Calculations on NiCs2F4 (I4/mmm) with r2SCAN+rVV10 yield a formation enthalpy of -2.7 eV/atom.
With DFT-r2SCAN, we obtain for Ga2PdPtV2 (P-6m2) (remark: not the ground state; doubtful) a formation enthalpy of -0.4 eV/atom.